First-principles data

AM05 run on HgZn5S5Se in P3m1, trigonal, uniaxial [0001] strain of -1.6% finished: median energy of the optical transitions = 5.604 eV
DFT-LDA run on VPt3Se6Te2 in P3m1, trigonal, uniaxial [11-20] strain of +1% finished: net magnetic moment = 0.13 μB/atom
HSE06 hybrid DFT run on TiHgS2 in R-3m, rhombohedral, in the ZrHgS2 lattice finished: calculated band gap = 0.38 eV
PET-MAD-S 1.6+D3(BJ) (machine-learned potential) run on SnPt2S4Se2 in P3m1, trigonal, +1.5% biaxial strain in (0001), no Poisson relaxation finished: energy relative to the unstrained cell = 5.735 meV/atom, mean in-plane stress, positive in tension = 2.915 GPa
PBEsol+DMFT run on Ruddlesden–Popper Sr3V2O7 in I4/mmm, tetragonal, uniaxial [100] strain of +2.4% finished: largest lasting moment of a d shell in the paramagnet = 0.527 μB, largest instantaneous moment of a d shell = 1.580 μB, mass enhancement of the quasiparticles = 1.794
r2SCAN meta-GGA run on AgCNS in C2/c finished: hole mass (harmonic mean over directions) = 1.358 m_e
r2SCAN meta-GGA run on RbBe4P3 in R-3m finished: calculated smallest direct gap = 1.591 eV
SCAN+rVV10 run on KVN2 in Fd-3m, cubic finished: volume = 17.2 Å³/atom
HSE06 hybrid DFT run on Sc2Ag2Cu2MgIn in P-4m2 finished: lowest optical phonon at the zone centre (negative if imaginary) = 47.22 cm⁻¹
vdW-DF-cx run on W2PdPtNi2 in P4mm, tetragonal (remark: doubtful: it includes the strain energy of another functional's geometry) finished: formation energy = -0.04 eV/atom
PET-OMAD-S (machine-learned potential) run on Pb2Sn2STe3 in P4/mmm, tetragonal finished: formation energy = -0.33 eV/atom
r2SCAN meta-GGA run on CaPdGa2Ge in I4mm, tetragonal finished: volume = 19.1 Å³/atom